{"formula": "unsupported 6-cation-layer (111) slab cleaved from ferroelectric o-ZrO2 (Pca21)", "case": "c polar, 92 Å² 1×2 cell, 2 × (OH⁻ on the P+ surface, H⁺ on the P− surface), 2 La replacing Zr in the outermost cation layer at P−, 1 oxygen vacancy per cell", "xc": "PBEsol on r2SCAN+rVV10 geometries", "remark": "not checked against measurements; includes a lasting rearrangement of the host", "La doping energy ΔE with uptake of La2O3 (hexagonal) and release of ZrO2 (monoclinic) [eV per La]": -0.991}
{"formula": "vacuum-separated HfO2 (101) slab containing 6 cation planes and constructed from the tetragonal structure (space group P42/nmc)", "case": "indexed on a 3.6 × 3.6 × 5.2 Å cell, with 2 H2O taken up on each face, doped with 2 La for Hf and 1 O vacancy per 45 Å² cell, dopants in the second cation layer at the face with the lower vacuum level before doping", "xc": "r2SCAN+rVV10", "remark": "not checked against measurements", "La doping energy ΔE with uptake of La2O3 (hexagonal) and release of HfO2 (monoclinic) [eV per La]": -0.137}
{"formula": "a free-standing (101) film of 6 cation layers cut from tetragonal (P42/nmc) Hf0.5Zr0.5O2", "case": "indexed on a 3.6 × 3.6 × 5.2 Å cell, Hf and Zr in alternate planes, 1×2 cell, bare, doped with 2 La for Hf and 1 O vacancy per 90 Å² cell, dopants in the outermost cation layer at the face with the lower vacuum level before doping", "xc": "PBEsol on r2SCAN+rVV10 geometries", "remark": "not checked against measurements", "La doping energy ΔE with uptake of La2O3 (hexagonal) and release of HfO2 (monoclinic) [eV per La]": -1.481, "change with doping in E_vac(high) − E_vac(low), with high and low denoting the faces as ranked before doping [eV]": 0.64}